- Sc-Au-Al compound Sc₄Au₃Al in R3̄m, No. 166: DFT (r2SCAN) unscreened plasma energy of free electrons 3.72 eV, least unscreened plasma energy over polarisations 2.84 eV, lowest plasmon 12.58 eV, sunlight absorbed by an opaque piece 46 %, daylight through a 10 nm film 34 %, width of hyperbolic range 0.00 eV
- Hf-Fe-Rh compound Hf₂FeRh in P4/mmm, No. 123: DFT (r2SCAN) unscreened plasma energy of free electrons 4.76 eV, least unscreened plasma energy over polarisations 4.37 eV, lowest plasmon 13.11 eV, sunlight absorbed by an opaque piece 44 %, daylight through a 10 nm film 25 %, width of hyperbolic range 0.00 eV
- WNi₁₂Ge₃ (tungsten nickel germanide) in P4/mmm, No. 123: DFT (r2SCAN) unscreened plasma energy of free electrons 2.44 eV, least unscreened plasma energy over polarisations 1.37 eV, lowest plasmon 18.37 eV, plasmonic quality −ε1/ε2 at 633 nm 0.37, sunlight absorbed by an opaque piece 36 %, daylight through a 10 nm film 18 %
- ScZrAu2Ga2 in P-6m2: DFT (r2SCAN) unscreened plasma energy of free electrons 3.19 eV, least unscreened plasma energy over polarisations 2.87 eV, lowest plasmon 13.28 eV, sunlight absorbed by an opaque piece 49 %, daylight through a 10 nm film 25 %, width of hyperbolic range 0.00 eV
- Mn₂SiB₂ in Cmmm, No. 65: DFT (r2SCAN) unscreened plasma energy of free electrons 2.68 eV, least unscreened plasma energy over polarisations 2.61 eV, sunlight absorbed by an opaque piece 46 %, daylight through a 10 nm film 24 %, mean interband ε2 from 800 to 2500 nm 38
- La-Zn-Ga-Al compound La₂ZnGa₃Al₄ in P4̄m2, No. 115: DFT (r2SCAN) unscreened plasma energy of free electrons 4.13 eV, least unscreened plasma energy over polarisations 3.55 eV, lowest plasmon 13.49 eV, plasmonic quality −ε1/ε2 at 633 nm 0.07, sunlight absorbed by an opaque piece 38 %, daylight through a 10 nm film 17 %
- Cu-Au-Al compound Cu₂AuAl in P4/mmm, No. 123: DFT (r2SCAN) unscreened plasma energy of free electrons 8.70 eV, least unscreened plasma energy over polarisations 8.41 eV, lowest plasmon 15.43 eV, plasmonic quality −ε1/ε2 at 633 nm 0.76, sunlight absorbed by an opaque piece 24 %, daylight through a 10 nm film 35 %
- TlAgI3 in P21/m: r2SCAN+rVV10 unscreened plasma energy of free electrons 1.85 eV, least unscreened plasma energy over polarisations 0.70 eV, lowest plasmon 13.78 eV, sunlight absorbed by an opaque piece 72 %, daylight through a 10 nm film 91 %, width of hyperbolic range 0.48 eV
- La-Rh-Pd-Al compound LaRhPd₂Al₄ in R3̄m, No. 166: DFT (r2SCAN) unscreened plasma energy of free electrons 4.31 eV, least unscreened plasma energy over polarisations 3.08 eV, lowest plasmon 15.16 eV, plasmonic quality −ε1/ε2 at 633 nm 0.29, sunlight absorbed by an opaque piece 41 %, daylight through a 10 nm film 36 %
- VMnRuGe (vanadium manganese ruthenium germanide) in F4̄3m, No. 216: DFT (r2SCAN) unscreened plasma energy of free electrons 1.95 eV, lowest plasmon 9.82 eV, interband onset 0.90 eV, sunlight absorbed by an opaque piece 40 %, daylight through a 10 nm film 7 %, mean interband ε2 from 800 to 2500 nm 11
- Nb₄InC₂Se in P6̄m2, No. 187: DFT (r2SCAN) unscreened plasma energy of free electrons 4.38 eV, least unscreened plasma energy over polarisations 2.28 eV, lowest plasmon 20.75 eV, plasmonic quality −ε1/ε2 at 633 nm 0.01, sunlight absorbed by an opaque piece 43 %, daylight through a 10 nm film 27 %
- CaSbTe₂ in P4/mmm, No. 123: r2SCAN+rVV10 unscreened plasma energy of free electrons 7.03 eV, least unscreened plasma energy over polarisations 6.76 eV, lowest plasmon 14.71 eV, plasmonic quality −ε1/ε2 at 633 nm 0.79, sunlight absorbed by an opaque piece 26 %, daylight through a 10 nm film 54 %
- Zr-Ru compound Zr₂Ru in P4/mmm, No. 123: DFT (r2SCAN) unscreened plasma energy of free electrons 4.17 eV, least unscreened plasma energy over polarisations 3.43 eV, lowest plasmon 12.71 eV, plasmonic quality −ε1/ε2 at 633 nm 0.05, sunlight absorbed by an opaque piece 40 %, daylight through a 10 nm film 19 %
- La₂Ni₄GeP₃ in P4mm, No. 99: DFT (r2SCAN) unscreened plasma energy of free electrons 4.03 eV, least unscreened plasma energy over polarisations 3.90 eV, lowest plasmon 16.11 eV, plasmonic quality −ε1/ε2 at 633 nm 0.06, sunlight absorbed by an opaque piece 47 %, daylight through a 10 nm film 37 %
- Pd₉Sn₂Te (palladium tin telluride) in P4/mmm, No. 123: DFT (r2SCAN) unscreened plasma energy of free electrons 3.25 eV, least unscreened plasma energy over polarisations 2.30 eV, lowest plasmon 20.98 eV, plasmonic quality −ε1/ε2 at 633 nm 0.21, sunlight absorbed by an opaque piece 37 %, daylight through a 10 nm film 17 %
- CrNi₅As (chromium nickel arsenide) in P4/mmm, No. 123: DFT (r2SCAN) unscreened plasma energy of free electrons 3.14 eV, least unscreened plasma energy over polarisations 3.08 eV, lowest plasmon 13.86 eV, plasmonic quality −ε1/ε2 at 633 nm 0.26, sunlight absorbed by an opaque piece 37 %, daylight through a 10 nm film 18 %